DFT results

- non-crystalline SiO2 carrying 4.1 OH per nm² of surface, C atom (in C12H33HfN4; bonded to 3 H and N; C-N 1.44 Å; one of 3 alike) of reacted Hf(NEtMe)4 (turned into C12H33HfN4 (with H from the slab, on O)), at a coverage of 0.69/nm²: HSE06 ΔSCF on r2SCAN+rVV10 geometries (remark: not checked against measurements; one small patch, and a learned potential made the glass; the surface is metastable, as it has a lower form; other products may be lower) core-level C 1s binding-energy shift (relative to C bonded to 3 H and N in gaseous Hf(NEtMe)4) -0.91 eV